Calculated properties

Crystal & Space group & Case & Functional & Remark & Result \\
\hline
In4AlP3Sb2 & Imm2 & - & hybrid DFT (HSE06) & - & calculated bandgap 0.72 eV \\
In3GaTe2S2 & Pm & - & HSE06+D3(BJ) & - & calculated bandgap 0.81 eV \\
BaAg2 & P6/mmm & - & LDA (VWN) & - & DOS near EF (about ±0.2 eV) 0.402 states/eV per atom; Fermi-surface average of vF 5.899 10⁵ m/s \\
TaMn3 & P3m1 & neutral missing Mn atom (site 2 of 5), 36-atom simulation cell & DFT (r2SCAN) & not the ground state; doubtful: the cells may be in different spin or electronic states, so their differences needn't come from the stated change & DOS near EF (about ±0.4 eV) 0.844 states/eV per atom; spin polarisation near the Fermi level -10.52 %; net spin magnetization integrated over the cell 33.73 Bohr magnetons \\
HfTiNbN3 & P3m1 & (11-20) face, 7.7 Å thick film & hybrid DFT (HSE06) & doubtful: it includes the strain energy of another functional's geometry & surface energy 2.54 J m-2 \\
A15 Fe & Pm-3n & (001) face, 7.2 Å thick film & DFT (r2SCAN) & - & net spin moment 2.81 μB per atom \\
RuCo2Ag & P3m1 & (11-20) face, 3.9 Å thick film & DFT (r2SCAN) & - & ⟨dNN⟩ 2.425 Å; z_max − z_min of the slab's atomic positions 2.977 Å; minimum nearest-neighbour distance 2.256 Å \\
W3Rh5 & Amm2 & neutral Rh vacancy (site 3 of 3), 32-atom cell & DFT (r2SCAN) & - & DOS near EF (about ±0.4 eV) 0.764 states/eV per atom \\